Computed values

Task: estimate the PBE0-D3(BJ)/SMD//B3LYP-D4 result for aqueous Si-Ge scission with OH⁻ as the etching species (SiF3-GeH3 cluster for SiGe) (3 added explicit waters, c(etchant) = 1 mol/L, along the associative path) (remark: this method missed its lab check; ωB97M-V's barriers for Ge and SiGe are far above those from measured etch rates).
Answer: Gibbs free energy barrier at 25 °C (largest rise from the reactants or any preceding minimum) 50.6 kJ/mol and log10 k (Eyring, per bond, k in s⁻¹, 25 °C, 1 M etchant) 3.9

Q: What does ωB97M-V/SMD//B3LYP-D4 give for Si-Si bond oxidation by Br2 in water (silicon cluster model Si(OH)3-SiH3) (3 extra explicit waters, c(etchant) = 1 mol/L, oxidation in one step) (remark: this method missed its lab check)?
A: The Gibbs free energy barrier at 25 °C (largest rise from the reactants or any preceding minimum) is 82.7 kJ/mol, the log10 k (Eyring, per bond, k in s⁻¹, 25 °C, 1 M etchant) is -1.7 and the per-bond log_10(k_TST/L mol⁻¹ s⁻¹) at 25 °C in the dilute limit is -1.7.

Task: estimate the r2SCAN-D4/SMD//B3LYP-D4 result for the Si–O bond-breaking reaction between H2O and the organosilicate low-k model compound Si(OSiH3)(CH3)2-OSiH3 in the aqueous phase (3 additional explicit water molecules, pure water, associative mechanism) (remark: this method missed its lab check).
Answer: Gibbs free energy barrier at 25 °C (largest rise from the reactants or any preceding minimum) 122.2 kJ/mol and common logarithm of the transition-state theory (TST) rate per bond per second in pure water at 25 °C -8.6

Task: estimate the LC-ωPBE-D3(BJ)/SMD//B3LYP-D4 result for the aqueous cleavage of the Si-Si bond of SiH2-SiH2 in the ring SiH2(SiH2)3 (a cluster model of amorphous silicon) by F⁻ (3 further explicit waters, etchant at 1 mol/L, an alternative to the lowest path found, associative path) (remark: this method missed its lab check).
Answer: Gibbs free energy barrier at 25 °C (largest rise from the reactants or any preceding minimum) 67.9 kJ/mol

Task: estimate the PBE0-D3(BJ)/SMD//B3LYP-D4 result for the cleavage of the In–N bond by H3PO4 in water for the InCl2(H2O)-NH2 cluster model of InN (3 added explicit waters, c(etchant) = 1 mol/L, via initial addition of the new group to the metal) (remark: this method missed its lab check; the metal has fewer neighbors than in many solids, so may react far more easily than its film; the metal may hold too few waters; ωB97M-V's barriers on metals are below measured ones).
Answer: Gibbs free energy barrier at 25 °C (largest rise from the reactants or any preceding minimum) 62.9 kJ/mol and log10 k (Eyring, per bond, k in s⁻¹, 25 °C, 1 M etchant) 1.8

Q: What does ωB97M-V/SMD//B3LYP-D4 give for the aqueous cleavage of the Si-Si bond of Si(OSiH3)(SiH3)(OH)-SiH3 (a cluster model of silicon with oxygen) by water (3 additional explicit water molecules, pure water, associative mechanism) (remark: this method missed its lab check)?
A: The Gibbs free energy barrier at 25 °C (largest rise from the reactants or any preceding minimum) is 87.7 kJ/mol and the common logarithm of the transition-state theory (TST) rate per bond per second in pure water at 25 °C is -2.6.

Task: estimate the ωB97M-V/C-PCM//B3LYP-D4 result for the aqueous cleavage of the Hf-O bond of Hf(OH)3-OZr(OH)3 (a cluster model of doped or mixed HfO2) by F⁻ (3 addl. explicit H2O, 1 M etchant, alt. path (not lowest found), ligand association at the metal first) (remark: this method missed its lab check; the metal has fewer neighbors than in many solids, so may react far more easily than its film; the metal may hold too few waters; ωB97M-V's barriers on metals are below measured ones; forms with a further bridge, which can be much lower, were left out).
Answer: Gibbs free energy barrier at 25 °C (largest rise from the reactants or any preceding minimum) 72.3 kJ/mol

Q: What does r2SCAN-D4/SMD//B3LYP-D4 give for Ge–Ge scission by NH3 in aqueous media (germanium modeled as the GeH2(GeH3)–GeH3 cluster) (3 additional explicit water molecules, 1 M etchant, direct pathway without an adduct, not the lowest path found) (remark: this method missed its lab check; rough, as a constrained structure stands in for a saddle; ωB97M-V's barriers for Ge and SiGe are far above those from measured etch rates)?
A: The Gibbs free energy barrier at 25 °C (largest rise from the reactants or any preceding minimum) is 149.6 kJ/mol.

Q: What does PBE0-D3(BJ)/SMD//B3LYP-D4 give for Ge-Ge scission by HF2⁻(aq) (Ge model cluster: Ge(GeH3)2(OH)-GeH3) (microsolvated by 3 additional H2O, c(etchant) = 1 mol/L, direct path without an adduct) (remark: this method missed its lab check; ωB97M-V's barriers for Ge and SiGe are far above those from measured etch rates)?
A: The Gibbs free energy barrier at 25 °C (largest rise from the reactants or any preceding minimum) is 133.2 kJ/mol and the log10 k (Eyring, per bond, k in s⁻¹, 25 °C, 1 M etchant) is -10.5.

Task: estimate the PBE0-D3(BJ)/SMD//B3LYP-D4 result for Ge-O bond rupture in the SiGe-oxide model cluster Ge(OH)2F-OSiH3 by the F⁻ anion in aqueous media (3 added explicit waters, c(etchant) = 1 mol/L, along the associative path) (remark: this method missed its lab check).
Answer: Gibbs free energy barrier at 25 °C (largest rise from the reactants or any preceding minimum) 54.1 kJ/mol and log10 k (Eyring, per bond, k in s⁻¹, 25 °C, 1 M etchant) 3.3

Q: What does DLPNO-CCSD(T)/CBS//B3LYP-D4 plus ωB97M-V/SMD solvation give for the aqueous cleavage of the Si-Si bond of SiH2(OH)-SiH2OH (a cluster model of silicon) by OH⁻ (3 further explicit waters, etchant at 1 mol/L, associative path) (remark: this method missed its lab check)?
A: The Gibbs free energy barrier at 25 °C (largest rise from the reactants or any preceding minimum) is 53.6 kJ/mol and the log10 k (Eyring, per bond, k in s⁻¹, 25 °C, 1 M etchant) is 3.4.

Task: estimate the ωB97M-V/SMD//B3LYP-D4 result for the rupture of the Ta–N bond of TaO(OH)2-NHTaO(OH)2 (a molecular model of the oxidised surface of tantalum nitride) by the OH⁻ anion in water (1 M etchant, +3 explicit H2O, hydrolytic cleavage) (remark: this method missed its lab check; the metal has fewer neighbors than in many solids, so may react far more easily than its film; the metal may hold too few waters; ωB97M-V's barriers on metals are below measured ones; forms with a further bridge, which can be much lower, were left out).
Answer: Gibbs free energy barrier at 25 °C (largest rise from the reactants or any preceding minimum) 35.0 kJ/mol and log10 k (Eyring, per bond, k in s⁻¹, 25 °C, 1 M etchant) 6.7

Task: estimate the PBE0-D3(BJ)/SMD//B3LYP-D4 result for the aqueous oxidation of the Ge-Ge bond of GeH(GeH3)(SiH3)-GeH3 (a cluster model of SiGe) by HO2⁻ (3 extra explicit waters, c(etchant) = 1 mol/L, oxidation in one step) (remark: this method missed its lab check; ωB97M-V's barriers for Ge and SiGe are far above those from measured etch rates).
Answer: Gibbs free energy barrier at 25 °C (largest rise from the reactants or any preceding minimum) 110.0 kJ/mol and log10 k (Eyring, per bond, k in s⁻¹, 25 °C, 1 M etchant) -6.5

Task: estimate the PBE0-D3(BJ)/SMD//B3LYP-D4 result for aqueous Ge-O scission with HF2⁻ as the etching species (GeCl3-OGeH3 cluster for GeO2) (with 3 extra explicit water molecules and 1 M etchant, via an associative route other than the lowest route identified) (remark: this method missed its lab check; rough, as a constrained structure stands in for a saddle).
Answer: Gibbs free energy barrier at 25 °C (largest rise from the reactants or any preceding minimum) 43.5 kJ/mol

Task: estimate the r2SCAN-D4/SMD//B3LYP-D4 result for aqueous W-O scission with OH⁻ as the etching species (WO2(OH)-OWO2OH cluster for WO3) (1 M etchant, +2 explicit H2O, hydrolytic cleavage) (remark: this method missed its lab check; the metal has fewer neighbors than in many solids, so may react far more easily than its film; the metal may hold too few waters; ωB97M-V's barriers on metals are below measured ones; forms with a further bridge, which can be much lower, were left out).
Answer: Gibbs free energy barrier at 25 °C (largest rise from the reactants or any preceding minimum) 19.1 kJ/mol and log10 k (Eyring, per bond, k in s⁻¹, 25 °C, 1 M etchant) 9.4

Q: What does PBE0-D3(BJ)/SMD//B3LYP-D4 give for the bond-breaking attack of HF with H3O⁺ on the Si–Si bond of the Si model cluster SiH2(SiH3)-SiH3 in water (3 more waters included explicitly, 1 mol dm⁻³ etchant with its components already associated, proceeds directly with no adduct) (remark: this method missed its lab check)?
A: The Gibbs free energy barrier at 25 °C (largest rise from the reactants or any preceding minimum) is 140.4 kJ/mol and the decadic logarithm of the Eyring–Polanyi rate per bond in s⁻¹ at 25 °C with the pre-formed etchant complex at 1 mol dm⁻³ is -11.8.

Task: estimate the PBE0-D3(BJ)/SMD//B3LYP-D4 result for Si–Ge hydrolysis (cluster: SiH2(OH)-Ge(SiH3)3, model for: SiGe, reagent and solvent: water) (3 additional explicit water molecules, pure water, direct pathway without an adduct, not the lowest path found) (remark: this method missed its lab check; ωB97M-V's barriers for Ge and SiGe are far above those from measured etch rates).
Answer: Gibbs free energy barrier at 25 °C (largest rise from the reactants or any preceding minimum) 55.8 kJ/mol

Task: estimate the r2SCAN-D4/SMD//B3LYP-D4 result for the aqueous cleavage of the Ge-H bond of GeH(GeH3)2-H (a cluster model of germanium) by OH⁻ with N(CH3)4⁺ (extra explicit H2O: 3, etchant: 1 M and preassociated, path: direct, adduct-free, not the lowest found) (remark: this method missed its lab check; ωB97M-V's barriers for Ge and SiGe are far above those from measured etch rates).
Answer: Gibbs free energy barrier at 25 °C (largest rise from the reactants or any preceding minimum) 113.4 kJ/mol

Task: estimate the ωB97M-V/C-PCM//B3LYP-D4 result for Si-N hydrolysis in Si(NH2)3-NH2 (SiN cluster model, aqueous, ethylenediamine-assisted) (3 added explicit waters, c(etchant) = 1 mol/L, along the associative path) (remark: this method missed its lab check; ωB97M-V's Si-N barriers are far below those from measured etch rates).
Answer: Gibbs free energy barrier at 25 °C (largest rise from the reactants or any preceding minimum) 68.0 kJ/mol and log10 k (Eyring, per bond, k in s⁻¹, 25 °C, 1 M etchant) 0.9

Q: What does ωB97M-V/C-PCM//B3LYP-D4 give for the aqueous cleavage of the Si-O bond of Si(CH3)2(OH)-OSiH3 (a cluster model of a low-k organosilicate) by acid hydrolysis with H3O⁺ (3 further explicit waters, etchant at 1 mol/L, an alternative to the lowest path found, direct path with no adduct) (remark: this method missed its lab check; probably too high, as the hydronium must stay beside the bond)?
A: The Gibbs free energy barrier at 25 °C (largest rise from the reactants or any preceding minimum) is 98.6 kJ/mol.

Task: estimate the ωB97M-V/SMD//B3LYP-D4 result for the aqueous-phase reaction of the HF2⁻ anion with the cyclic silicon nitride cluster Si(NH2)2NH(SiH2NH) that breaks the Si–N bond of Si(NH2)2-NH (3 added explicit waters, c(etchant) = 1 mol/L, along the associative path) (remark: this method missed its lab check; ωB97M-V's Si-N barriers are far below those from measured etch rates).
Answer: Gibbs free energy barrier at 25 °C (largest rise from the reactants or any preceding minimum) 38.2 kJ/mol, log10 k (Eyring, per bond, k in s⁻¹, 25 °C, 1 M etchant) 6.1 and per-bond log_10(k_TST/L mol⁻¹ s⁻¹) at 25 °C in the dilute limit 6.1

Task: estimate the r2SCAN-D4/SMD//B3LYP-D4 result for the aqueous cleavage of the Si-O bond of SiF-O at a corner of the cage Si4O6, whose other corners bear H (a cluster model of SiO2) by HF2⁻ (with 3 extra explicit water molecules and 1 M etchant, via an associative route other than the lowest route identified) (remark: this method missed its lab check).
Answer: Gibbs free energy barrier at 25 °C (largest rise from the reactants or any preceding minimum) 30.2 kJ/mol

Q: What does ωB97M-V/C-PCM//B3LYP-D4 give for the aqueous cleavage of the Si-N bond of Si(OSiH3)(NH2)2-NHSiH3 (a cluster model of silicon oxynitride) by HF2⁻ (3 further explicit waters, etchant at 1 mol/L, associative path) (remark: this method missed its lab check; probably overstates the barrier, as another protonated group would leave first; ωB97M-V's Si-N barriers are far below those from measured etch rates)?
A: The Gibbs free energy barrier at 25 °C (largest rise from the reactants or any preceding minimum) is 82.1 kJ/mol and the log10 k (Eyring, per bond, k in s⁻¹, 25 °C, 1 M etchant) is -1.6.

Task: estimate the ωB97M-V/SMD//B3LYP-D4 result for hydrolytic cleavage of the silicon–carbon bond in Si(OH)3-CH(SiH3)2 (a molecular model for SiC or SiCO) by H3O⁺ in aqueous acid (3 additional explicit water molecules, 1 M etchant, direct pathway without an adduct, not the lowest path found) (remark: this method missed its lab check; probably too high, as the hydronium must stay beside the bond).
Answer: Gibbs free energy barrier at 25 °C (largest rise from the reactants or any preceding minimum) 178.1 kJ/mol

Task: estimate the PBE0-D3(BJ)/SMD//B3LYP-D4 result for the splitting of the Si–N linkage of Si(OSiH3)3-NHSiH3 (a molecular model of silicon oxynitride) by the F⁻ anion in aqueous media (3 added explicit waters, c(etchant) = 1 mol/L, along the associative path) (remark: this method missed its lab check; ωB97M-V's Si-N barriers are far below those from measured etch rates).
Answer: Gibbs free energy barrier at 25 °C (largest rise from the reactants or any preceding minimum) 79.4 kJ/mol and log10 k (Eyring, per bond, k in s⁻¹, 25 °C, 1 M etchant) -1.1

Task: estimate the r2SCAN-D4/SMD//B3LYP-D4 result for the aqueous cleavage of the Si-O bond of Si(OSi(OH)3)F2-OSi(OH)3 (a cluster model of SiO2) by F⁻ (with 3 extra explicit water molecules and 1 M etchant, via an associative route other than the lowest route identified) (remark: this method missed its lab check).
Answer: Gibbs free energy barrier at 25 °C (largest rise from the reactants or any preceding minimum) 53.6 kJ/mol

Q: What does ωB97M-V/C-PCM//B3LYP-D4 give for the splitting of Hf(OH)3-OHf(OH)3 (HfO2 model cluster) at the Hf–O bond by H2O2 (its O–O bond remaining unbroken) under aqueous conditions (3 added explicit waters, c(etchant) = 1 mol/L, via initial addition of the new group to the metal) (remark: this method missed its lab check; the metal has fewer neighbors than in many solids, so may react far more easily than its film; the metal may hold too few waters; ωB97M-V's barriers on metals are below measured ones; forms with a further bridge, which can be much lower, were left out)?
A: The Gibbs free energy barrier at 25 °C (largest rise from the reactants or any preceding minimum) is 72.0 kJ/mol and the log10 k (Eyring, per bond, k in s⁻¹, 25 °C, 1 M etchant) is 0.2.

Task: estimate the ωB97M-V/SMD//B3LYP-D4 result for the bond-breaking attack of HF with H3O⁺ on the Si–Si bond of the Si model cluster Si(SiH3)F2-SiH3 in water (extra explicit H2O: 3, etchant: 1 M and preassociated, path: direct, adduct-free, not the lowest found) (remark: this method missed its lab check).
Answer: Gibbs free energy barrier at 25 °C (largest rise from the reactants or any preceding minimum) 115.0 kJ/mol

Q: What does ωB97M-V/SMD//B3LYP-D4 give for aqueous Ge–Ge hydrolysis of the germanium model cluster GeH2F–GeH3 (3 additional explicit water molecules, pure water, associative mechanism) (remark: this method missed its lab check; ωB97M-V's barriers for Ge and SiGe are far above those from measured etch rates)?
A: The Gibbs free energy barrier at 25 °C (largest rise from the reactants or any preceding minimum) is 149.9 kJ/mol and the common logarithm of the transition-state theory (TST) rate per bond per second in pure water at 25 °C is -13.5.

Q: What does r2SCAN-D4/SMD//B3LYP-D4 give for the aqueous cleavage of the Si-O bond of Si(OH)3-OSiH3 (a cluster model of SiO2) by water (helped by acetic acid) (3 further explicit waters, etchant at 1 mol/L, an alternative to the lowest path found, associative path) (remark: this method missed its lab check)?
A: The Gibbs free energy barrier at 25 °C (largest rise from the reactants or any preceding minimum) is 71.4 kJ/mol.

Q: What does ωB97M-V/SMD//B3LYP-D4 give for F⁻-mediated splitting of Ge(SiH3)2(OH)-SiH3 (SiGe model cluster) at its Ge–Si bond under aqueous conditions (3 additional explicit water molecules, 1 M etchant, direct pathway without an adduct, not the lowest path found) (remark: this method missed its lab check; rough, as a constrained structure stands in for a saddle; ωB97M-V's barriers for Ge and SiGe are far above those from measured etch rates)?
A: The Gibbs free energy barrier at 25 °C (largest rise from the reactants or any preceding minimum) is 142.2 kJ/mol.

Q: What does DLPNO-CCSD(T)/CBS//B3LYP-D4 plus ωB97M-V/SMD solvation give for the aqueous cleavage of the Si-O bond of SiF2-O in the ring SiF2O(SiH2O) (a cluster model of strained SiO2) by water (+3 explicit H2O, pure H2O, associative, not the lowest path found) (remark: this method missed its lab check; rough, as a constrained structure stands in for a saddle)?
A: The Gibbs free energy barrier at 25 °C (largest rise from the reactants or any preceding minimum) is 29.0 kJ/mol.